Simulation summary

Calculations on INT1 for F⁻-mediated Si–N bond cleavage in Si(NH2)2(OH)–NHSiH3 (silicon nitride cluster model) in water (6 further explicit waters, etchant at 1 mol/L, associative path; at this point: adduct) with B3LYP-D4/C-PCM yield a Si–N_LG distance (LG: leaving group) of 1.766 angstrom, a Si–F bond distance (new bond) of 1.777 angstrom and an angle of the new bond relative to the bond to the leaving group of 87 °.

Calculations on the aqueous cleavage of the Si-Si bond of SiF-Si at a corner of a ten-atom cage cut from silicon and capped with H, as on a (111) face (a cluster model of silicon) by acid hydrolysis with H3O⁺ (3 further explicit waters, etchant at 1 mol/L, a second alternative to the lowest path found, associative path) with LC-ωPBE-D3(BJ)/SMD//B3LYP-D4 (remark: this method missed its lab check; a structure keeps a stray imaginary mode; probably too high, as the hydronium must stay beside the bond) yield a free energy of activation ΔG_act (25 °C, max. rise from reactants or any prior minimum) of 184.1 kJ/mol.

Calculations on 4H-SiC(0001), with one H on each top Si atom, after replacing 12.2 H per nm² by Br (0.98 nm² cell) with r2SCAN+rVV10 (remark: a rebuilt layer, which a real surface needn't reach; on the hexagonally stacked one of this polytype's two terraces) yield a total number of ruptured back bonds in the cell of 12.

With r2SCAN on HSE06 geometries, we obtain for a Bi_{Si}-Zn_{Si} pair in diamond cubic Si (q = 0, S = 1/2, approximate Cs symmetry) (remark: probably depends on the cell's size) a net unpaired spin on all bismuth atoms combined of 0.01 electrons, a net unpaired spin on all silicon atoms combined of 0.90 electrons and a net unpaired spin on all zinc atoms combined of 0.09 electrons.

With RPBE ΔSCF on r2SCAN+rVV10 geometries, we obtain for a surface Pd atom (bonded to 9 Pd, and to O of the adsorbate; 0.1 Å above the adsorbate-free surface's top heavy atom) beside intact adsorbed acetic acid on bare Pd(111) (coverage 0.95 per nm²) a binding energy of the Pd 3d5/2 photoemission line (zero at the Fermi level, calibrated using one measured line) of 335.05 eV and a Pd 3d5/2 core-level shift with respect to the substrate line of -0.03 eV.

Calculations on the aqueous cleavage of the Hf-O bond of Hf(OH)2F-OHf(OH)3 (a cluster model of HfO2) by H3PO4 (3 further explicit waters, etchant at 1 mol/L, a path on which the metal first binds the new group) with PBE0-D3(BJ)/SMD//B3LYP-D4 (remark: this method missed its lab check; includes the metal's uptake of water; the metal may hold too few waters; forms with a further bridge, which can be much lower, were left out) yield a ΔG_TS1 relative to the sum of the isolated reactants (Hf–O bond making, T = 25 °C) of -85.4 kJ/mol, a G(first intermediate) − G(separated reactants) at 25 °C (intermediate with the bond intact and a new non-water group on the metal) of -137.7 kJ/mol, a relative free energy of the second transition structure (H transfer) at 25 °C, with the sum of the isolated reactants set to zero of -121.4 kJ/mol, a ΔG of the second intermediate vs. separated reactants (bond intact, new ligand other than H2O on the metal, 25 °C) of -131.1 kJ/mol and a relative Gibbs energy of TS3 (Hf-O scission, 25 °C, separated reactants = 0) of -93.9 kJ/mol.

Calculations on a Mn_{Ga}-Zn_{Ga} pair in wurtzite GaN (charge +1, spin 1, about Cs symmetry, nucleus: Ga with 4 N at 1.90 to 2.04 Å, 3.22 Å from the atom with the most spin, mean of 2 alike) with PBEsol on HSE06 geometries yield a C_Q(⁶⁹Ga) of 26.6 MHz and a Voronoi spin population of the atom of 0.009 electrons.

With LAK on r2SCAN geometries, we obtain for an O atom (bonded to 2 In and 2 Ga; 2.89 Å from the defect) at an O vacancy (charge +2; the missing O was bonded to 1 In and 3 Ga; nearest metals Ga at 1.8 Å, Ga at 2.3 Å, In at 2.8 Å, Ga at 3.2 Å and Ga at 3.5 Å) in In-Ga-O in the amorphous phase (In:Ga at. ratio 1:2) (remark: such values missed their lab check; a learned potential made the glass) a ¹⁷O C_Q of 2.91 MHz.

With hybrid DFT (HSE06), we obtain for interstitial H near the interface of HfO2/SiO2 on Si(001) (2.8 Å into the amorphous SiO2 from interface 3, the second interface of SiO2 with HfO2, bonded to 1 O at charge +1, bonded to 1 Si at charge -1) (remark: one site in one model; includes a wider rearrangement of the stack; its rebonding leaves an atom further out short of a bond; this method missed its lab check; includes rebonding) a ΔQ = (Σ m_i ΔR_i²)^½ between charge states +1 and -1 of 21.0 amu^½ Å.

Calculations on vacancy-assisted Zr migration in hexagonal tungsten carbide (WC) (P-6m2, hexagonal) (substitutional on the W site, paired with V_W) with optB86b-vdW on r2SCAN geometries (remark: the same calculation in r2SCAN missed its lab check; may not be converged with the cell's size) yield an E_a for diffusion at constant c_v of 3.28 eV.

Calculations on an O vacancy holding one H (charge 0; as H on metal; the missing O was bonded to 3 In and 1 Zn; nearest metals Zn at 2.3 Å, In at 2.3 Å, In at 2.3 Å, In at 2.6 Å and In at 3.0 Å) in amorphous InGaZnO_x (In/Ga/Zn molar ratio 1/3/6) with LAK on r2SCAN geometries (remark: not checked against measurements; a learned potential made the glass; it may ionize in a larger cell; this form is never the stable one in HSE06) yield a square root of the second central moment of the full EPR spectrum due to In, Ga and H hyperfine interactions of 511.4 mT, an overall ESR hyperfine broadening from In, Ga and H nuclei (standard deviation σ, single dominant nucleus excluded) of 39.7 mT and a fractional spin participation ratio in a supercell of approximately 150 atoms of 0.062.

Calculations on the transfer of SiI from adsorbed cyclo[C(CH2CH3)(SiI)CHCHCHCH] to the (Co,Si)-terminated (110) face of CoSi2 to leave an adsorbed EtCp ligand with rev-vdW-DF2 (remark: not checked against measurements) yield a reaction energy at infinite separation of the adsorbed species of -0.34 eV.

With rev-vdW-DF2//r2SCAN+rVV10, we obtain for SiMe3(NHSiMe3) adsorbed on hydroxylated bixbyite In2O3(111), with 3.4 bridging OH per nm² (molecularly adsorbed at 0.56 per nm²) (remark: not checked against measurements) an adsorption energy, defined as E(adsorbate/surface) − E(surface) − E(free adsorbate) of -0.86 eV.

With DFT (r2SCAN), we obtain for an O atom (neighbours Ga at 1.87 Å (which has 4 O), Ga at 1.91 Å (4 O), Ga at 2.01 Å (4 O); 2.73 Å from the defect) at an O vacancy with one H 2.6 Å away (charge 0; as H on metal; the missing O was bonded to 1 Ga and 3 Zn; the metals nearest to the vacant site are Ga at 2.0 Å, Zn at 2.3 Å, Zn at 2.6 Å, Zn at 2.8 Å and Zn at 3.3 Å) in underdense amorphous InGaZnO4 of density 5.53 g/cm³ (remark: not checked against measurements; a learned potential made the glass; the structure isn't a minimum in HSE06; it may ionize in a larger cell; this form is never the stable one in HSE06) an isotropic hyperfine interaction constant of the ¹⁷O nucleus of -82.2 MHz, a principal value of A(¹⁷O) with the smallest magnitude of -76.2 MHz, a ¹⁷O hyperfine principal value (intermediate in magnitude) of -76.4 MHz and a principal ¹⁷O hyperfine coupling constant of largest magnitude of -94.1 MHz.

Calculations on the reaction C2H5* → C2H5(g) (desorption of a radical) at a surface As atom on otherwise clean InAs(001)-β2(2×4) surface (a neighbouring As bears nothing, the dimer is a top one, 2.96 nm² cell) with rev-vdW-DF2//r2SCAN+rVV10 (remark: not checked against measurements) yield an energy of desorption of 1.54 eV.

Calculations on the dissociation of adsorbed CH3OH into adsorbed CH3O and H on Ir(111) at an EtCp precoverage of 1.9 nm⁻² (surface cell area 1.61 nm²) with rev-vdW-DF2 (remark: this method missed its lab check on clean surfaces' barriers) yield an activation energy from the adsorbed reactant of 0.64 eV and a reverse E_a relative to isolated adsorbed products of 0.46 eV.

Calculations on a C atom (in C4H10Al; bonded to 3 H and C; C-C 1.55 Å) of reacted AlEt3 (split into C4H10Al (on Al and N) and C2H5 (on Al)) on pristine AlN(10-10) (adsorbed at a surface density of 1.08 × 10¹⁴ per cm²) with r2SCAN+rVV10 (remark: other products may be lower) yield a smallest bonded C–H distance of 1.09 angstrom, a longest C-H bond distance of 1.10 angstrom and a height relative to the topmost heavy atom of the surface before adsorption of 2.8 angstrom.

With r2SCAN-D4//ωB97X-D3(BJ), we obtain for the gas-phase dissociative electron attachment e⁻ + SbH2(NEt2) → SbH2 + NEt2⁻ (remark: not checked against measurements) a thermochemical threshold at 0 K of 1.13 eV.

With r2SCAN+rVV10, we obtain for the reaction O-Zr(NMe2)3* + H2S → O-Zr(NMe2)2(SH)* + HNMe2 (co-reactant's ligand exchange; following O-H* + Zr(NMe2)4 → O-Zr(NMe2)3* + HNMe2; the grafted Zr is bonded to one O and one OH of the surface) on α-cristobalite SiO2(101) at a hydroxyl coverage of 4.9 nm⁻² (one OH per silanol Si) (1.63 nm² supercell) (remark: the starting surface has a lower form) a ZPE contribution to E_a (from the adsorbed state) of -0.04 eV, a ZPE contribution to the barrier height measured from the separated reactants of 0.03 eV, a zero-point energy correction to the adsorption energy before reaction of 0.07 eV and a change in zero-point energy from isolated reactants to isolated products of 0.16 eV.

With BEEF-vdW on rev-vdW-DF2 geometries, we obtain for an ordered monolayer of the carboxylic acid C5H10O2 (R-COOH → RCOO* + ½ H2, R = butyl) on bare tetragonal W2N(001), of the β-Mo2N type (remark: this kind of calculation missed its lab check) an energetically most favourable coverage on a per-molecule basis, of 3.64 and 5.46 of 3.64 molecules/nm².

Calculations on H_i in a-In-Ga-Zn-O (In:Ga:Zn = 2:1:2) (S2 (161-atom structural model)) with HSE06 (relaxed in HSE06) + transition-state theory with r2SCAN prefactors (remark: a learned potential made the glass; the activation energy is too high, to judge by measurements) yield a log₁₀ D_q (cm² s⁻¹), q = +1, at 100 °C of -20.4, a log₁₀ D_q (cm² s⁻¹), q = +1, at 200 °C of -16.2, a log₁₀ D_q (cm² s⁻¹), q = +1, at 300 °C of -13.5 and a log₁₀ D_q (cm² s⁻¹), q = +1, at 400 °C of -11.6.

Calculations on the reaction Al(C2H5)(hfac)* → Al(C2H5)* + hfac* on Al/Cu-terminated θ-CuAl2(101) (hfac: hexafluoroacetylacetonate) with harmonic transition-state theory on RPBE//rev-vdW-DF2 (remark: the surface itself rearranges) yield a log₁₀ of the forward rate constant k_f (s⁻¹) at 200 °C of 0.5, a log₁₀ of the forward rate constant k_f (s⁻¹) at 300 °C of 2.8, a log₁₀ of the forward rate constant k_f (s⁻¹) at 400 °C of 4.4 and a log10 k_b (s⁻¹ per site, unit coverages) at 300 °C of 12.3.

Calculations on N_{O} in sinoite (Si2N2O) (charge +1, Cs symmetry, atom: the defect's N, with 2 Si as neighbours) with DFT (r2SCAN) yield a largest principal self-force constant with all other atoms frozen of 43.9 eV/Å², an on-site IFC (intermediate axis, other atoms fixed) of 6.03 eV/Å² and an on-site IFC (softest axis, other atoms fixed) of 4.73 eV/Å².

Calculations on an intermediate of the gas-phase protolysis TaI5 + HN(CH3)2 → Ta(N(CH3)2)I4 + HI (on the singlet surface, old H-N bond retained and new Ta-N bond formed, other reacting bonds absent) with PBE0-D3(BJ)//ωB97X-D3(BJ) (remark: not checked against measurements) yield a H_rel (298 K, separated reactants as zero) of 3.4 kJ/mol.

With DFT (r2SCAN), we obtain for a Ga atom (bonded to 4 O; 3.77 Å from the defect) at an O vacancy (charge 0; the missing O was bonded to 2 Ga and 1 Zn; nearest metals Ga at 1.7 Å, Ga at 1.7 Å, Zn at 2.8 Å, Ga at 3.2 Å and Ga at 3.3 Å) in amorphous InGaZnO_x (In/Ga/Zn molar ratio 1/3/2) (remark: not checked against measurements; a learned potential made the glass; with the core hole its sign may differ) a Ga 1s XPS binding energy shift (initial-state approximation) referenced to the mean of all Ga sites in the defect-free film of 0.17 eV and a Ga 1s binding energy shift in the initial-state approximation, relative to the same atom without the defect of 0.01 eV.

Calculations on the gas-phase dissociative electron attachment e⁻ + B(CH2SiMe3)Cl2 → BCl2⁻ + CH2SiMe3 with CCSD(T)//ωB97X-D3(BJ) (remark: not checked against measurements) yield a thermochemical threshold at 0 K of 3.20 eV.

Calculations on V_{Ge} in alpha-quartz GeO2 (total magnetic moment 0 μB for q = 0 and 1 μB for q = -1, metastable configuration at q = 0) with HISS (remark: a lower electronic state was found; it has rearranged away from the named sites; one charge is never the lowest (negative U); such values missed their lab check) yield a relaxation energy in charge state 0, from the equilibrium geometry of charge state -1 of 4.56 eV.

Calculations on the recoil ejection of F from the surface of α-phase Al2O3(0001), bare before modification, O replaced by 2 F, 2.9 per nm² (T = 0 K, cell area A = 1.37 nm², outward recoil ⊥ surface, F bound to 2 substrate Al atoms, height −0.32 Å relative to the topmost atom) with RPBE on r2SCAN geometries (remark: not checked against measurements) yield an energy cost of removing a neutral fluorine atom with all atomic positions fixed of 7.20 eV.

With HSE06 on r2SCAN geometries, we obtain for an In atom (neighbours O at 2.00, 2.08, 2.09, 2.15 and 2.59 Å; nearest metal Zn at 3.06 Å; 3.72 Å from the defect) at an O vacancy (charge +1; the missing O was bonded to 3 In; nearest metals In at 2.2 Å, In at 2.3 Å, In at 2.8 Å, Zn at 3.6 Å and In at 3.7 Å) in amorphous InGaZnO_x (In/Ga/Zn molar ratio 10/1/1) (remark: not checked against measurements; a learned potential made the glass; it may ionize in a larger cell; this method's Ga and In couplings were 30 to 70% too small in two measured radicals; the isotropic part lacks core polarization; this form is never the stable one in HSE06) a ¹¹⁵In isotropic hyperfine coupling constant of 75.9 MHz, a ¹¹⁵In hyperfine interaction along the principal axis of weakest coupling of 74.7 MHz, a middle eigenvalue of the In-115 hyperfine matrix (ordered by magnitude) of 75.7 MHz and a principal value of A(¹¹⁵In) with the largest magnitude of 77.3 MHz.

With DFT (r2SCAN), we obtain for vacancy-assisted Sb migration in orthorhombic titanium silicide (TiSi2) (Cmcm, orthorhombic) (substituting for Si, with an Si vacancy partner, cell setting a < c < b) (remark: this method missed its lab check) an E_a for diffusion at constant c_v of 0.50 eV.

With DD-RSH-CAM, we obtain for Cu_{i} in h-BN (P6_3/mmc, hexagonal) a shortest Cu–N separation, defect charge +2 of 2.14 angstrom, a shortest Cu–N separation, defect charge +1 of 2.11 angstrom, a shortest Cu–B separation, defect charge 0 of 1.98 angstrom and a shortest Cu–B separation, defect charge -1 of 2.11 angstrom.

Calculations on the Mo_Ru-C_i pair in hexagonal Ru (P6_3/mmc, hexagonal) (cell with 96 lattice sites, defect–defect distance 2.06 Å, 4 bridging host atoms, C 5-fold coordinated to Ru) with DFT (r2SCAN) (remark: not checked against measurements) yield a binding energy of the complex (positive if association is favoured) of 0.206 eV.